Compound & Symmetry & Case & Functional & Remark & Result \\
\hline
180° domain wall on the (31-40) plane in wurtzite CdS & - & IDB*, kink density 1 per 3.5 cells, wall displacement via kink migration & r2SCAN+rVV10 & not checked against measurements; small changes of the gap are unreliable & computed band gap (of a single domain, on the supercell's k-mesh) 1.6 eV; computed band gap (with the walls, on the supercell's k-mesh) 1.6 eV; E_VBM − E_VBM(single domain) 0.01 eV; conduction band edge energy referenced to the single-domain conduction band edge 0.03 eV \\
amorphous InGaZnO4 surface with an OH density of 6.9 nm⁻² & - & HfCl4 adsorbed on a full inhibitor layer of butanethiol (bound by BuSH + OH* → C4H9S* + H2O; 5.2 per nm²), less one molecule per cell,, surface cell area 1.16 nm² & r2SCAN+rVV10 & one patch of a glass that a learned potential made; the slab has a lower form & minimum Cl(molecule)–H(surface) distance 2.19 Å; minimum Hf(molecule)–O(surface) distance 2.05 Å; precursor Hf height relative to the top of the undisturbed layer (highest heavy atom) -2.6 Å; Bader charge of the adsorbate -0.12 e \\
anatase TiO2:Ga,Li (1 Ga replacing Ti, 1 interstitial Li, 8-formula-unit cell) & - & relaxed to zero stress, lowest-energy configuration sampled, SG P222, axes as in ideal anatase, a ≤ b & PBEsol on r2SCAN+rVV10 geometries & not checked against measurements & mean Z*aa(Ti) 6.39 e; mean Ti BEC along b 6.39 e; mean Born effective charge Z*cc of Ti 5.49 e; mean Z*aa(Ga) 3.82 e; mean Ga BEC along b 3.82 e; mean Born effective charge Z*cc of Ga 3.92 e \\
rutile SnO2 & - & O-site N, spin-1/2 center with charge +2 and roughly C1 symmetry & r2SCAN on HSE06 geometries & this charge is never the stable one & sum of N atomic spin populations 0.78 electrons; sum of O atomic spin populations 0.21 electrons; sum of Sn atomic spin populations 0.01 electrons \\
wurtzite-type AlN with Sc substituting 16.7% of the cations in c-axis-oriented columns & - & Al40Sc8N48 periodic cell, no epitaxial constraint, relaxed lattice, free of domain walls & DFT-LDA & - & stiffness coefficient C11 347 GPa; stiffness coefficient C12 155 GPa; stiffness coefficient C13 128 GPa; stiffness coefficient C33 283 GPa; stiffness coefficient C44 107 GPa \\
first transition state in the aqueous cleavage of the Si-Si bond of SiH2(OH)-SiH2CH3 (a cluster model of carbon-doped silicon) by HF2⁻ & - & 3 further explicit waters, etchant at 1 mol/L, associative path; at this point: Si-F forms & B3LYP-D4/C-PCM & - & distance between the central Si and the leaving Si 2.340 Å; magnitude of the imaginary frequency ν‡ 54 1/cm; incipient Si–F bond length 2.443 Å; angle between the forming bond and the leaving-group bond 77 ° \\
hydroxyl-terminated α-Al2O3(0001) at a bridging OH coverage of 15.3 nm⁻² & - & Ga atom (bonded to 3 C, and to O of the surface) of intact adsorbed GaEt3, at a coverage of 0.73/nm² & PBEsol ΔSCF on r2SCAN+rVV10 geometries & not checked against measurements & core-level Ga 2p3/2 binding-energy shift (relative to Ga bonded to 3 C in gaseous GaEt3) -2.11 eV \\
quartz (SiO2) & #154 & Si-site P, charge 0, spin 1/2, about C2 symmetry, nucleus: P with 4 O at 1.59 to 1.67 Å, part of the defect and with the most spin & DD-PBE0 on HSE06 geometries & this charge is never the stable one & integrated spin magnetization in the atom's Voronoi volume 0.543 electrons \\